Computed values

| formula | system | functional | remark | result |
|---|---|---|---|---|
| Cu(111) (clean surface) | reaction HfCpCl3 → HfCl3* + C5H5* (HfCpCl3 = trichloro(cyclopentadienyl)hafnium), 0.88 nm² periodic slab model | optB88-vdW//r²SCAN+rVV10 | r2SCAN+rVV10 missed its lab check on barriers | ETS − EIS, with the adsorbed state as initial state (IS) 0.91 eV; ETS relative to the separated reactants 0.18 eV |
| a-In–Ga–Zn–O with cation ratio In:Ga:Zn = 1:1:4 | O atom (neighbours Zn at 1.90 Å (which has 4 O), Zn at 1.97 Å (4 O), Zn at 1.98 Å (3 O), Zn at 1.99 Å (5 O); 3.06 Å from the defect) at an O vacancy holding one H (charge +1; as H on metal; the missing O was bonded to 4 Zn; nearest metals Zn at 2.0 Å, Zn at 2.0 Å, Zn at 2.0 Å, Zn at 3.0 Å and Zn at 3.4 Å) | LAK ΔSCF on r²SCAN geometries | not checked against measurements; a learned potential made the glass; without the cell's charged background, about 0.2 eV higher per unit of positive charge | EB(O 1s) − ⟨EB(O 1s, defect-free film)⟩ 0.48 eV |
| interstitial Ni inside the layer in free-standing monolayer GaSe | - | r²SCAN+rVV10 | such values missed their lab check | (+/0) thermodynamic transition level above the valence band edge 0.56 eV; (+/0) thermodynamic transition level below the conduction band edge 2.03 eV; (+1/0) charge transition level relative to the vacuum level -5.52 eV; (0/−) thermodynamic transition level above the valence band edge 2.64 eV; (0/−) thermodynamic transition level below the conduction band edge -0.05 eV; (0/-1) charge transition level relative to the vacuum level -3.44 eV |
| orthorhombic antipolar Hf0.5Zr0.5O2 (space group No. 61, Pbca) containing titanium on 18.8% of its cation sites | zero pressure, one Hf13Zr13Ti6O64 SQS | LDA | not checked against measurements | short lattice constant of the pseudocubic cell 4.907 angstrom; second-longest pseudocubic lattice parameter 4.967 angstrom; longest pseudocubic lattice constant 5.142 angstrom |
| bare rutile TiO2(110) | etch step CF4(g) → CF3 (on 1 O and 1 Ti) + F (on 1 Ti) (CF4 breaking its C-F bond), 1.15 nm² cell | rev-vdW-DF2//r²SCAN+rVV10 | not checked against measurements; sensitive to the slab's thickness | pre-reaction adsorption energy, negative for a bound state -0.27 eV; reaction energy relative to the separated reactants -1.56 eV |
| hydroxylated α-Al2O3(0001), with 15.3 bridging OH per nm² | band of the bend of OH bonded to two Al and Mo (mixed with the bend of OH bonded to two Al; the highest in wavenumber of 4 such; one mode per cell) at the reacting site after the step O-H* + MoOCl4 → O-MoOCl3* + HCl, 1.4 nm² cell | r²SCAN+rVV10 | the product may have lower forms | share of the assigned vibration in the band 59 % |
| Zn adatom on free-standing graphene with a tetravacancy (one C and its three nearest neighbours removed) | - | HSE06+rVV10 on r²SCAN+rVV10 geometries | the same calculation in r2SCAN+rVV10 missed its lab check | binding energy at the global-minimum site with respect to the free atom, positive if bound 0.16 eV; most favorable site energy, adatom on the perfect sheet as reference -0.01 eV |
| the reactant complex of the gas-phase abstraction Ru(C2H5)Cp(CO)2 + CH3 → Ru(C2H4)Cp(CO)2 + CH4 | doublet | PW6B95-D3(BJ)//ωB97X-D3(BJ) | not checked against measurements | enthalpy relative to the separated reactants at 298 K -2.5 kJ/mol |
| interstitial B at the Σ5 (310)[001] symmetric tilt grain boundary in bcc Mo | one B atom per 0.31 nm² of boundary, pulled along its normal at 0 K with the lateral lattice held, 52-site bicrystal 5.2 Å across at its narrowest with boundaries 13 Å apart | RPBE | not checked against measurements; usually a few % past an instability | ideal tensile strength σ_max (peak normal stress) 28.6 GPa |
| F adatom overlayer on Rh(211) | periodic surface cell of 1.07 square nanometres | rev-vdW-DF2 | the surface itself rearranges | surface work function at 15.0 adsorbates/nm² 7.48 eV; average net Bader charge on each adsorbate at 15.0 nm^-2 -0.53 e |
| In-Ga-O in the amorphous phase (In:Ga at. ratio 3:1) | O atom (neighbours In at 2.13 Å (which has 7 O), In at 2.14 Å (5 O), In at 2.16 Å (6 O), In at 2.32 Å (6 O)), quenched, defect-free, sample ID 1 | r2SCAN | not checked against measurements; a learned potential made the glass | initial-state ΔBE(O 1s) vs. the O mean in the defect-free film -0.19 eV |
| hydroxylated monoclinic ZrO2(-111), with 4.5 bridging OH per nm² | reaction O-H* + HfCpCl3 → O-HfCl3* + CpH (HfCpCl3 = trichloro(cyclopentadienyl)hafnium), 1.33 nm² cell, gas at 10 Pa | transition-state theory on HSE06-D3(BJ)//r²SCAN+rVV10 | r2SCAN+rVV10 missed its lab check on sticking probabilities; a higher saddle may lie on the way; includes a rearrangement of the surface | log10 of the net turnover frequency in s⁻¹ at 150 °C, neglecting competing reactions 1.7; log10 of the net turnover frequency in s⁻¹ at 250 °C, neglecting competing reactions 3.7; log10 of the net turnover frequency in s⁻¹ at 350 °C, neglecting competing reactions 4.0; log10 of the net turnover frequency in s⁻¹ at 450 °C, neglecting competing reactions 4.0 |
| a-In–Ga–Zn–O with cation ratio In:Ga:Zn = 3:1:2 | O atom (neighbours Ga at 1.83 Å (which has 5 O), In at 2.08 Å (4 O), In at 2.18 Å (6 O); 3.08 Å from the defect) at an O vacancy (charge +1; the missing O was bonded to 4 In; nearest metals In at 1.9 Å, In at 2.2 Å, In at 2.3 Å, In at 2.4 Å and Ga at 3.4 Å) | HSE06 on r²SCAN geometries | not checked against measurements; a learned potential made the glass; it may ionize in a larger cell | one-third of the trace of the ¹⁷O hyperfine tensor -37.8 MHz; ¹⁷O HFC tensor principal value of least magnitude -24.8 MHz; intermediate-magnitude principal component of the oxygen-17 hyperfine interaction -25.1 MHz; ¹⁷O HFC tensor principal value of greatest magnitude -63.5 MHz |
| dissociative electron attachment to gas-phase CClBrI yielding Br⁻ and CClI | - | PBE0-D3(BJ)//ωB97X-D3(BJ) | not checked against measurements | thermochemical threshold Eth(0 K) -0.68 eV |
| gallium phosphide | Si_i, best-case growth conditions for incorporation, μ_Si = 0 eV with the elemental standard state as zero | r²SCAN with HSE06 band edges | a lower state may be missing; the guest may have taken a host atom's site; not checked against measurements | formation energy in the 0 charge state with the Fermi level at the valence band maximum 4.75 eV; formation energy in the -1 charge state with the Fermi level at the valence band maximum 6.30 eV; formation energy in the -2 charge state with the Fermi level at the valence band maximum 8.11 eV |
| individual Ne atom on a suspended single-layer h-BN membrane with an isolated boron monovacancy | physisorbed configuration | HSE06-D3(BJ) on r²SCAN+rVV10 geometries | - | total magnetization 1 Bohr magnetons; size of the largest atomic moment that opposes the main one (in its PAW sphere) 0.58 μB; size of the largest atomic moment (in its PAW sphere) 0.62 μB; theoretical Eg at Γ (71-atom periodic sheet) 2.19 eV |